Simulation summary

Ge2S3F2 (C2221) was studied in r2SCAN+rVV10, where its E_form equals -1.14 eV per atom.
Within r2SCAN+U+rVV10, Mn2Sr4NCl9 (No. 113) is found to have a calculated density of 3.23 g/cm^3 and a signed distance to the hull of all other phases (positive above) of 47 meV atom⁻¹.
Within HSE06, Cu2YO4 (No. 15) is found to have a HSE06 mean altermagnetic band splitting of 0.039 eV.
Within r2SCAN, RuTiO4 (No. 88) is found to have a shear elastic modulus of 104 GPa and a modulus of elasticity in tension of 275 GPa.
Ca2ZrO3 (Pm) was studied in r2SCAN, where its atomic volume equals 14.2 Å³/atom.
Cr2GeTe3 (No. 11) was studied in r2SCAN+rVV10, where its calculated density equals 6.28 g/cm^3, its signed distance to the hull of all other phases (positive above) equals 42 meV atom⁻¹, its cohesive energy per atom equals 3.51 eV per atom and its density of states at the Fermi level equals 0.28 per eV per atom.
Within r2SCAN+U, the (111) surface of CuFe3O6 (Ia-3) (remark: may be polar) is found to have a surface energy σ of 0.99 J m⁻².
Within r2SCAN+rVV10, ZrSe2 (No. 59) is found to have an E_form of -1.44 eV per atom.